Relaxed structures from a DFT study of N on Se's site next to O on Se's site in WSe2 (P63/mmc); 2H polytype, at the measured lattice

They can include metastable forms, forms that only their symmetry keeps from distorting, and reference structures, such as a clean host or a free molecule. Many lattices were held, and may come from another functional. Learned potentials proposed many of the starting structures, and made any amorphous part.

A supercell with the defect (1 N, 1 O, 46 Se and 24 W atoms, charge -1), relaxed in r2SCAN:
72
Lattice="-9.846 5.6846 0 -9.846 -5.6846 0 3.282 0 12.96" pbc="T T T"
Se -8.199 -4.74 1.569
Se -13.12 -1.901 1.573
Se -9.839 -1.902 1.572
Se -6.556 -1.9 1.572
Se -3.268 -1.895 1.574
Se -14.76 0.945 1.572
Se -11.48 0.945 1.572
Se -8.199 0.945 1.572
Se -4.912 0.942 1.572
Se -1.633 0.934 1.573
Se -9.846 3.788 1.57
Se -6.558 3.785 1.567
W -9.837 -3.797 3.24
W -6.557 -3.795 3.24
W -14.762 -0.952 3.238
W -11.478 -0.951 3.239
W -8.196 -0.951 3.238
W -4.912 -0.951 3.24
W -1.63 -0.952 3.248
W -13.118 1.893 3.24
W -9.837 1.895 3.24
W -6.554 1.894 3.238
W -3.27 1.889 3.241
W -8.197 4.733 3.233
Se -8.197 -4.75 4.908
Se -13.122 -1.899 4.906
Se -9.837 -1.899 4.906
Se -6.557 -1.901 4.907
Se -3.276 -1.9 4.912
Se -14.762 0.943 4.906
Se -11.478 0.944 4.908
Se -8.196 0.945 4.906
Se -4.917 0.946 4.907
Se -1.631 0.943 4.912
Se -9.83 3.788 4.911
Se -6.561 3.789 4.907
Se -9.796 -3.838 8.066
Se -6.624 -3.842 8.067
Se -14.851 -0.963 8.067
Se -1.572 -0.962 8.065
Se -11.495 -0.947 8.065
Se -8.213 -0.937 8.059
Se -4.931 -0.941 8.064
Se -13.137 1.898 8.057
Se -3.281 1.894 8.057
Se -9.83 1.973 8.066
Se -6.589 1.972 8.066
N -8.209 4.742 8.573
W -8.215 -4.958 9.708
W -13.151 -1.904 9.723
W -9.841 -1.902 9.724
W -6.587 -1.899 9.723
W -3.274 -1.897 9.721
W -14.785 0.946 9.716
W -1.627 0.939 9.716
W -11.492 0.968 9.722
W -8.212 0.969 9.717
W -4.929 0.968 9.722
W -9.655 3.909 9.707
W -6.764 3.902 9.708
O -8.209 4.742 10.96
Se -9.801 -3.845 11.371
Se -6.619 -3.847 11.366
Se -14.853 -0.956 11.366
Se -1.57 -0.958 11.368
Se -11.495 -0.945 11.379
Se -8.212 -0.933 11.384
Se -4.927 -0.941 11.379
Se -13.139 1.897 11.382
Se -3.275 1.89 11.384
Se -9.824 1.973 11.368
Se -6.595 1.973 11.368

A supercell with the defect (1 N, 1 O, 46 Se and 24 W atoms, charge -1), relaxed in HSE06:
72
Lattice="-9.846 5.6846 0 -9.846 -5.6846 0 3.282 0 12.96" pbc="T T T"
Se -8.198 -4.741 1.582
Se -13.119 -1.901 1.586
Se -9.837 -1.901 1.585
Se -6.554 -1.9 1.586
Se -3.268 -1.897 1.587
Se -14.759 0.944 1.585
Se -11.479 0.944 1.586
Se -8.197 0.944 1.585
Se -4.91 0.941 1.585
Se -1.632 0.936 1.587
Se -9.844 3.787 1.583
Se -6.556 3.784 1.581
W -9.835 -3.797 3.241
W -6.556 -3.796 3.24
W -14.761 -0.953 3.238
W -11.476 -0.951 3.24
W -8.194 -0.951 3.239
W -4.911 -0.952 3.241
W -1.629 -0.953 3.247
W -13.118 1.892 3.241
W -9.836 1.894 3.24
W -6.553 1.892 3.238
W -3.269 1.889 3.241
W -8.196 4.732 3.233
Se -8.196 -4.749 4.895
Se -13.12 -1.899 4.893
Se -9.836 -1.9 4.894
Se -6.555 -1.902 4.895
Se -3.274 -1.901 4.899
Se -14.762 0.942 4.894
Se -11.476 0.943 4.895
Se -8.195 0.945 4.894
Se -4.915 0.945 4.894
Se -1.629 0.943 4.899
Se -9.83 3.788 4.898
Se -6.56 3.787 4.893
Se -9.798 -3.837 8.08
Se -6.627 -3.841 8.08
Se -14.853 -0.963 8.081
Se -1.574 -0.963 8.078
Se -11.497 -0.946 8.078
Se -8.215 -0.935 8.069
Se -4.932 -0.94 8.077
Se -13.14 1.899 8.067
Se -3.283 1.894 8.068
Se -9.832 1.974 8.079
Se -6.589 1.975 8.081
N -8.211 4.742 8.583
W -8.216 -4.961 9.709
W -13.152 -1.906 9.722
W -9.839 -1.898 9.723
W -6.591 -1.898 9.722
W -3.275 -1.899 9.721
W -14.786 0.948 9.715
W -1.63 0.941 9.716
W -11.497 0.97 9.721
W -8.213 0.969 9.717
W -4.927 0.97 9.723
W -9.653 3.911 9.708
W -6.77 3.906 9.71
O -8.211 4.743 10.949
Se -9.803 -3.842 11.356
Se -6.621 -3.846 11.352
Se -14.853 -0.954 11.352
Se -1.574 -0.957 11.354
Se -11.496 -0.944 11.364
Se -8.214 -0.932 11.372
Se -4.931 -0.941 11.365
Se -13.141 1.897 11.37
Se -3.275 1.891 11.374
Se -9.828 1.971 11.354
Se -6.596 1.972 11.355

A supercell with the defect (1 N, 1 O, 46 Se and 24 W atoms, charge -1), relaxed in PBEsol:
72
Lattice="-9.846 5.6846 0 -9.846 -5.6846 0 3.282 0 12.96" pbc="T T T"
Se -8.197 -4.74 1.565
Se -13.116 -1.901 1.569
Se -9.835 -1.901 1.568
Se -6.552 -1.899 1.569
Se -3.267 -1.896 1.573
Se -14.756 0.945 1.568
Se -11.478 0.945 1.568
Se -8.195 0.944 1.568
Se -4.907 0.941 1.569
Se -1.63 0.936 1.572
Se -9.842 3.786 1.568
Se -6.553 3.784 1.563
W -9.833 -3.796 3.241
W -6.554 -3.795 3.239
W -14.758 -0.952 3.238
W -11.474 -0.951 3.239
W -8.192 -0.95 3.239
W -4.909 -0.952 3.241
W -1.627 -0.953 3.249
W -13.115 1.892 3.241
W -9.833 1.893 3.24
W -6.55 1.893 3.237
W -3.266 1.89 3.242
W -8.193 4.733 3.232
Se -8.193 -4.748 4.909
Se -13.118 -1.898 4.91
Se -9.833 -1.899 4.909
Se -6.553 -1.901 4.91
Se -3.273 -1.901 4.916
Se -14.76 0.942 4.91
Se -11.474 0.943 4.911
Se -8.192 0.945 4.91
Se -4.913 0.945 4.911
Se -1.626 0.943 4.917
Se -9.827 3.787 4.913
Se -6.556 3.788 4.908
Se -9.801 -3.832 8.064
Se -6.627 -3.838 8.066
Se -14.851 -0.964 8.066
Se -1.58 -0.963 8.063
Se -11.499 -0.947 8.061
Se -8.217 -0.938 8.056
Se -4.934 -0.94 8.059
Se -13.139 1.898 8.054
Se -3.285 1.894 8.053
Se -9.837 1.969 8.065
Se -6.589 1.97 8.065
N -8.213 4.742 8.574
W -8.219 -4.957 9.707
W -13.152 -1.902 9.723
W -9.848 -1.9 9.725
W -6.588 -1.897 9.722
W -3.28 -1.895 9.721
W -14.787 0.948 9.716
W -1.632 0.94 9.716
W -11.496 0.964 9.723
W -8.215 0.968 9.717
W -4.932 0.965 9.722
W -9.66 3.908 9.707
W -6.767 3.902 9.707
O -8.213 4.742 10.96
Se -9.805 -3.841 11.372
Se -6.622 -3.842 11.366
Se -14.854 -0.956 11.366
Se -1.578 -0.959 11.369
Se -11.499 -0.946 11.385
Se -8.215 -0.932 11.387
Se -4.931 -0.94 11.384
Se -13.142 1.897 11.385
Se -3.278 1.89 11.388
Se -9.831 1.97 11.369
Se -6.595 1.971 11.369

A supercell with the defect (1 N, 1 O, 46 Se and 24 W atoms, charge -1), relaxed in RPBE:
72
Lattice="-9.846 5.6846 0 -9.846 -5.6846 0 3.282 0 12.96" pbc="T T T"
Se -8.2 -4.735 1.545
Se -13.122 -1.895 1.549
Se -9.84 -1.896 1.548
Se -3.269 -1.889 1.548
Se -14.761 0.949 1.548
Se -4.914 0.947 1.548
Se -1.634 0.94 1.55
Se -11.481 0.951 1.55
Se -8.2 0.951 1.549
Se -9.847 3.794 1.544
Se -6.558 3.79 1.546
Se -6.557 -1.895 1.551
W -9.836 -3.791 3.241
W -6.558 -3.791 3.241
W -14.762 -0.946 3.24
W -11.478 -0.946 3.24
W -8.197 -0.944 3.239
W -4.912 -0.946 3.241
W -1.63 -0.948 3.248
W -13.12 1.899 3.24
W -9.837 1.902 3.241
W -6.555 1.899 3.239
W -3.271 1.895 3.241
W -8.199 4.739 3.233
Se -8.198 -4.745 4.934
Se -13.122 -1.893 4.931
Se -9.838 -1.894 4.93
Se -6.557 -1.896 4.93
Se -3.276 -1.894 4.936
Se -14.763 0.948 4.931
Se -11.479 0.95 4.93
Se -1.631 0.948 4.935
Se -8.198 0.951 4.932
Se -4.917 0.951 4.931
Se -9.831 3.795 4.937
Se -6.563 3.795 4.931
Se -9.798 -3.84 8.043
Se -6.622 -3.845 8.044
Se -14.844 -0.971 8.044
Se -11.493 -0.952 8.038
Se -1.575 -0.969 8.042
Se -8.212 -0.945 8.034
Se -4.929 -0.947 8.038
Se -13.135 1.892 8.033
Se -3.28 1.888 8.033
Se -9.83 1.965 8.043
Se -6.585 1.962 8.043
N -8.207 4.736 8.559
W -8.214 -4.955 9.708
W -13.146 -1.908 9.722
W -9.843 -1.906 9.723
W -6.583 -1.905 9.721
W -3.274 -1.901 9.721
W -14.781 0.941 9.715
W -1.629 0.934 9.716
W -11.49 0.959 9.721
W -8.21 0.96 9.716
W -4.928 0.959 9.722
W -9.661 3.899 9.708
W -6.755 3.892 9.707
O -8.207 4.736 10.983
Se -9.801 -3.846 11.393
Se -6.615 -3.849 11.387
Se -14.847 -0.963 11.387
Se -1.574 -0.965 11.392
Se -11.492 -0.95 11.404
Se -8.209 -0.94 11.406
Se -4.926 -0.948 11.403
Se -13.137 1.89 11.404
Se -3.274 1.885 11.408
Se -9.825 1.963 11.389
Se -6.591 1.963 11.39
